DFT results

1. gallium aluminum antimonide Ga$_2$AlSb$_3$ (I$\bar{4}$m2): GW (G0W0@r2SCAN) theoretical VBM–CBM gap 1.30 eV
2. PbHg$_3$TeSe$_3$ (Cm): r2SCANh theoretical VBM–CBM gap 1.54 eV